formula  symmetry  system  method  mean distance to the nearest neighbour [Å]  distance between the film's outermost nuclei [Å]  shortest distance between two atoms [Å]
(100)-oriented BaZnOS surface  Cmcm  t_film = 5.9 Å  DFT (PBEsol)  2.208  4.347  1.829